Compound, Method, Remark, TO phonon at Γ [cm⁻¹]
beta-K2CrO4, DFT (r2SCAN), the highest polar mode's, 978